crystal  space group  functional  remark  computed band gap [eV]
delafossite CuInO2  R-3m, No. 166  DFT (r2SCAN)  -  0.68
Hf6(CN2)C2N3  P-3m1, No. 164  DFT (r2SCAN)  -  0.00
Sr2InO3Cl  P-421m  r2SCAN+rVV10  -  2.83
Mg5Cd3Hf3SnO16  P1  hybrid DFT (HSE06)  -  4.45
Mg3HgSn2Se8  C2/m  hybrid DFT (HSE06)  -  0.80
Ba3Mg2Cu2P4  P-3m1, No. 164  hybrid DFT (HSE06)  -  0.83
SrAgAs  P63/mmc  DFT (r2SCAN)  -  0.10
K6Na3Al3Sb2As4  Ibam, No. 72  r2SCAN+rVV10  -  1.54
NaNdMnWO6  Pc  hybrid DFT (HSE06)  4f levels left out  3.21
BeCd7SnSi7As12P4  P1  B3LYP  -  1.68
BaSb2Te4  Pnma, No. 62  hybrid DFT (HSE06)  -  0.60
Sc4Nb4F27  P-1, No. 2  hybrid DFT (HSE06)  -  0.63
MgIn2S4  Pnma, No. 62  G0W0 with spin-orbit coupling  -  3.09
Rb3Li2CuMg2ZnTeS5  Imm2, No. 44  DD-r2SCANH with spin-orbit coupling  -  3.20
LuGaAs2  P3m1, No. 156  hybrid DFT (HSE06)  -  0.64
MgHfNb6O11  P2_1/m, No. 11  r2SCAN0  -  1.88